Ga7AlP8 (space group F-43m), P on Al's site, in the growth that favours it most
functional: r2SCAN with HSE06 band edges
defect formation energy with EF halfway between the VBM and CBM: 1.81 eV

hexagonal cadmium(II) selenide, vacancy on the cadmium sublattice, under the most favorable growth conditions for the defect
functional: r2SCAN+rVV10 with HSE06 band edges
remark: further charges may be stable
defect formation energy with EF halfway between the VBM and CBM: 1.80 eV